Computed values

K₂TiO₃ (potassium metatitanate) [Imm2, orthorhombic] by DFT-PBEsol -> mean atomic volume 15.4 Å^3/atom
WO₂ (tungsten(IV) oxide) [Fm-3m, cubic] by DFT-r2SCAN -> D(E) averaged from about 0.2 eV below to about 0.2 eV above EF 1.535 states/eV per atom, ⟨vF⟩ 1.925 10⁵ m/s
ordered Rb₀.₅Na₀.₅Br [R-3m, rhombohedral] by BEEF-vdW -> softest optical mode frequency at q = 0 (negative if unstable) 63.78 cm^-1
VW₂TaP₄ [P-6m2, hexagonal] by mBEEF -> D(E) averaged from about 0.2 eV below to about 0.2 eV above EF 0.452 states/eV per atom